Simulation summary

Within DFT (r2SCAN), amorphous Sn42In31Si27 oxide (remark: a learned potential made the glass) is found to have a static relative permittivity εr of 12.7. amorphous 71SiO₂·16.8B₂O₃·12.3Al₂O₃ was studied in DFT (r2SCAN) (remark: a learned potential made the glass), where its static relative permittivity εr equals 4.09. Within DFT (r2SCAN), a-Si₀.₅₃Mg₀.₂₄La₀.₂₃O₀.₆₁₁N₀.₆₈₉ (remark: a learned potential made the glass) is found to have a static relative permittivity εr of 14.6. Within DFT (r2SCAN), amorphous Al79La21 oxynitride with 20% N (remark: a learned potential made the glass) is found to have a static relative permittivity εr of 13.0. Within DFT (r2SCAN), amorphous 61.5HfO₂·18.3La₂O₃·20.1TiO₂ (remark: a learned potential made the glass) is found to have a static relative permittivity εr of 22.3. Within DFT (r2SCAN), a-Ge₃₂As₂₉Se₃₉ (remark: a learned potential made the glass) is found to have a static relative permittivity εr of 14.5. a-Si₁₅B₄₁N₂₁H₂₃ (at.%, mass density 1.974 g cm⁻³) was studied in DFT (r2SCAN) (remark: a learned potential made the glass), where its static relative permittivity εr equals 7.66. Within DFT (r2SCAN), amorphous Si68B16Zr16 oxide (remark: a learned potential made the glass) is found to have a static relative permittivity εr of 4.98. Within DFT (r2SCAN), amorphous Ge26Te74 (remark: a learned potential made the glass) is found to have a static relative permittivity εr of 33.1. amorphous 37.7SnO₂·18.2In₂O₃·32.5ZrO₂·11.7Ga₂O₃ was studied in DFT (r2SCAN) (remark: a learned potential made the glass), where its static relative permittivity εr equals 15.7. amorphous 87.6HfO₂·12.4Sc₂O₃ was studied in DFT (r2SCAN) (remark: a learned potential made the glass), where its static relative permittivity εr equals 19.6. amorphous 40.8La₂O₃·59.2HfO₂ was studied in DFT (r2SCAN) (remark: a learned potential made the glass), where its static relative permittivity εr equals 22.3. Within DFT (r2SCAN), a-Hf₀.₆₂La₀.₃₈O₀.₇₇₇N₀.₆₈₉ (remark: a learned potential made the glass) is found to have a static relative permittivity εr of 24.7. a-Sn₁₄Se₇₄S₁₂ was studied in DFT (r2SCAN) (remark: a learned potential made the glass), where its static relative permittivity εr equals 9.11. amorphous 93SiO₂·7ZrO₂ was studied in DFT (r2SCAN) (remark: a learned potential made the glass), where its static relative permittivity εr equals 4.26. a-Si₀.₅₃Ca₀.₃₆La₀.₁₁O₀.₆₆₅N₀.₆₁₄ was studied in DFT (r2SCAN) (remark: a learned potential made the glass), where its static relative permittivity εr equals 12.1. Within DFT (r2SCAN), amorphous 38.7SiO₂·7.5La₂O₃·53.8TeO₂ (remark: a learned potential made the glass) is found to have a static relative permittivity εr of 13.1. Within DFT (r2SCAN), amorphous 20.3In₂O₃·35.3ZnO·34SnO₂·10.5Al₂O₃ (remark: a learned potential made the glass) is found to have a static relative permittivity εr of 13.6. amorphous 44HfO₂·18.7La₂O₃·14.7Nb₂O₅·22.7SrO was studied in DFT (r2SCAN) (remark: a learned potential made the glass), where its static relative permittivity εr equals 20.0. Within DFT (r2SCAN), a-In₁₁As₁₇Se₇₂ (remark: a learned potential made the glass) is found to have a static relative permittivity εr of 12.2. Within DFT (r2SCAN), amorphous 57.1SiO₂·37CaO·5.8Al₂O₃ (remark: a learned potential made the glass) is found to have a static relative permittivity εr of 7.51.